First-principles data

Measurements on bulk ZnTiO3 (R-3) find a band gap of 3.1 eV. DFT-PBEsol predicts that the (110) surface of ZnTiO3 (zinc metatitanate) (space group P-1, triclinic) (11.7-Å-thick slab) has a calculated lowest direct band-gap energy E_dir of 2.986 eV.
HISS+SOC gives Cs2PbBr4 (cesium lead bromide) (space group C2/m, monoclinic) a calculated lowest direct band-gap energy E_dir of 3.659 eV and a m_h* (harmonic average over directions) of 1.874 m0.
GAM predicts that the SnGe4Si (010) surface (space group Cm, monoclinic) (hydrogen-terminated film, 8.2 Å thick) has a calculated lowest direct band-gap energy E_dir of 1.420 eV.
DFT-HSE06 gives the ordered Cd0.5Hg0.5Se (010) surface (space group Cm, monoclinic) (10.8-Å-thick slab) a calculated lowest direct band-gap energy E_dir of 1.466 eV.
HSE06+D3 predicts that a sheet of Hf2S3Te (space group C2/m) (2 layers) has a calculated lowest direct band-gap energy E_dir of 0.720 eV.
HISS gives the ordered Rb0.6Li0.4I (010) surface (space group Immm, orthorhombic) (12.2-Å-thick slab) a calculated lowest direct band-gap energy E_dir of 4.657 eV.
DFT-HSE06 gives the AgBS2 (001) surface (space group C2/c, monoclinic) (11.6-Å-thick slab) a calculated lowest direct band-gap energy E_dir of 3.338 eV.
DFT-PBEsol gives a (110) film of B4CO4 (about 12 Å thick (on the ordered crystal's own axes), with S for the outermost O) a calculated lowest direct band-gap energy E_dir of 2.257 eV.
HSEsol+SOC predicts that the (100) surface of FrCdP (francium cadmium phosphide) (space group P4/nmm, tetragonal) (20.2-Å-thick slab) has a calculated lowest direct band-gap energy E_dir of 0.657 eV.
DFT-r2SCAN gives the (001) surface of KHgS (potassium mercury sulfide) (space group C2/m, monoclinic) (14.2-Å-thick slab) a calculated lowest direct band-gap energy E_dir of 1.488 eV.
HISS+SOC gives the CsHO (100) surface (space group Pnma, orthorhombic) (11.0-Å-thick slab) a calculated lowest direct band-gap energy E_dir of 4.610 eV.
DFT-r2SCAN gives NaICl2 (space group P63/mmc) a calculated lowest direct band-gap energy E_dir of 1.581 eV.
HISS gives the (100) surface of Rb2N3I (space group P4/mbm) (15.5 Å film) a calculated lowest direct band-gap energy E_dir of 5.420 eV.
Measurements on bulk AgGaTe2 (chalcopyrite, I-42d) find a band gap of 1.35 eV. DFT (LDA) gives the (010) surface of AgGaTe2 (silver gallium telluride) (space group P21/c, monoclinic) (4.1-Å-thick slab) a calculated lowest direct band-gap energy E_dir of 1.768 eV.
HISS predicts that the (11-20) surface of KInSbH (space group R3m) (9.1 Å film) has a calculated lowest direct band-gap energy E_dir of 1.925 eV.
TM gives the (010) surface of Sn2BiSbTe5 (space group Cm) (12.4 Å film) a calculated lowest direct band-gap energy E_dir of 0.680 eV.